First-principles data

Formula, Space group, Case, Theory, Remark, Result
Mo3WS6Se2, Imm2, pressurized to 2 GPa, GFN1-xTB (tight binding), doubtful: it relaxed to a cell whose proportions differ from the given one's by over 8%, harmonic average of the effective mass of holes over crystal directions 1.036 m₀
Zr2Si, Pnma, -, r²SCAN, -, "near-Fermi-level density of states (DOS, window half-width ≈ 0.4 eV) 0.877 states/eV per atom"
CuLa2LiO2S2, P-4m2, -, GGA-PBEsol, -, calculated min. direct gap 2.078 eV
AuZn2Pb, P4/mmm, -, r²SCAN, -, formation enthalpy 0.04 eV/atom
Al2IrCoBe8, P-4m2, -, HSE, -, calculated band gap 0.67 eV
SnCd2Pb2Se5, P-1, "P-1 ordering, 60% unlike pairs", SG4, doubtful: it includes the strain energy of another functional's geometry, relative energy E_rel (reference: C2/m ordering) 0.171 meV atom⁻¹
AlInZn4O7, P6_3/mmc, -, WC, doubtful: it includes the strain energy of another functional's geometry, formation enthalpy -1.80 eV/atom
Co5Ru, Cmmm, -, GGA-PBEsol, doubtful, largest on-site spin moment 1.227 μB
Sr2BiTaO6, Amm2, -, r²SCAN, doubtful, harmonic average of the effective mass of holes over crystal directions 1.735 m₀
ordered Sn0.625Ge0.375O, I4mm, -, TM, -, harmonic average of the effective mass of holes over crystal directions 1.163 m₀; median ħω of optical transitions 4.365 eV
AlZnSc2, P4/mmm, -, r²SCAN+D3(BJ)-ATM+SOC, -, formation enthalpy -0.48 eV/atom
Hg6S2SeTe3, P3m1, -, Stillinger-Weber (force field), -, incompressibility 49 GPa
AlCoCa2O6, C2/m, constrained to the Ca2IrAlO6 lattice, PBEsol+DMFT, -, calculated band gap 0.29 eV
Cu2TeSe6, P-31m, constrained to the Pd2TeSe6 lattice, AM05, doubtful, "near-Fermi-level density of states (DOS, window half-width ≈ 0.2 eV) 0.622 states/eV per atom"
In4Ag, R-3m, -, HSE, -, calculated band gap 0.00 eV
Sc2C3N6, R-3c, pressurized to 10 GPa, M06-HF, -, calculated band gap 10.03 eV
RuPu, Pm-3m, -, GGA-PBEsol, doubtful; without LO-TO splitting, highest Γ-point phonon frequency 123 cm⁻¹
Ta5C3P2, R-3m, -, GGA-PBEsol, -, volume per atom 12.7 A^3/atom
KCsI2O6, Pm, (001)-plane biaxial strain: +0.75%, HSE, -, volume per atom 19.8 A^3/atom
BNH5I, Cmc2_1, -, r²SCAN+D3(BJ), -, volume per atom 12.3 A^3/atom
RhTiLiGe, F-43m, constrained to the LiHfRhGe lattice, GGA-PBEsol, -, me* 0.85 m₀
Sr2CrSbO6, C2/m, spins up-up-down, LDA, -, net magnetic moment μ 0.10 μB per atom
Rb2NbO3F, I4mm, -, r²SCAN, -, formation enthalpy -2.83 eV/atom
Ir3Hf2Y2, R-3m, -, SevenNet-0 (machine-learned potential), doubtful: it relaxed to a cell whose proportions differ from the given one's by over 8%, formation enthalpy -0.81 eV/atom